| Compound | Space group | System | Functional | Remark | Result |
|---|---|---|---|---|---|
| MnAu6Zn | Cm, #8 | - | r²SCAN | - | theoretical bandgap 0.00 eV |
| Sc6Ge | C2/c, #15 | - | r²SCAN | the magnetic order is undecided | site magnetic moment (max.) 0.27 Bohr magnetons; magnetization 0.00 T; Fermi-level spin polarization magnitude 0.00 %; energy of the lowest non-ferromagnetic order relative to the ferromagnetic state -3 meV per magnetic atom |
| SrLaCoSbO6 | Pc, #7 | - | r²SCAN+U | - | site magnetic moment (max.) 2.62 Bohr magnetons; magnetization 0.00 T; energy of the lowest non-ferromagnetic order relative to the ferromagnetic state -9.2 meV per magnetic atom |
| TaW2Mn4B4 | I4/mmm, #139 | - | r²SCAN | - | cell volume per atom 10.5 A^3/atom |
| Heusler Rh2MnGe | - | - | r²SCAN | - | bulk elastic modulus 209 GPa |
| LaSi | Cmcm, #63 | - | r²SCAN | the magnetic order is undecided | net spin moment 0.07 Bohr magnetons per atom |
| MnZr2S4 | Fd-3m, #227 | - | r²SCAN | - | cell volume per atom 21.1 A^3/atom |
| Sr5O4 | R-3m | - | r²SCAN | - | formation energy from the elements -2.57 eV per atom |
| Mo3CrRh11Pt | Amm2, #38 | - | r²SCAN | - | site magnetic moment (max.) 2.66 Bohr magnetons; energy of the lowest non-ferromagnetic order relative to the ferromagnetic state -4 meV per magnetic atom |
| Cu3FeGaRh3O9 | P3m1 | - | r²SCAN+U | - | Young's modulus E 142 GPa |
| LiCoRuO4 | P4122 | - | r²SCAN+U | - | net spin moment 0.00 Bohr magnetons per atom |
| Zn2TiMoN4 | Pm | - | r²SCAN | - | cell volume per atom 10.7 A^3/atom |
| MnSnVO6 | Pbcn, #60 | - | r²SCAN+U+rVV10 | the magnetic order is undecided | site magnetic moment (max.) 4.00 Bohr magnetons; magnetization 0.12 T; energy of the lowest non-ferromagnetic order relative to the ferromagnetic state -4 meV per magnetic atom |
| RbNaHfTeO6 | F-43m, #216 | - | r²SCAN+rVV10 | - | formation energy from the elements -2.27 eV per atom |
| Mn4CoSiB2 | Amm2, #38 | - | r²SCAN | - | site magnetic moment (max.) 3.13 Bohr magnetons; magnetization 1.75 T; Fermi-level spin polarization magnitude 15 %; energy of the lowest non-ferromagnetic order relative to the ferromagnetic state 12 meV per magnetic atom |
| ThCr2Si2 | I4/mmm | (110) surface | r²SCAN | - | surface energy per unit area 1.90 J m-2 |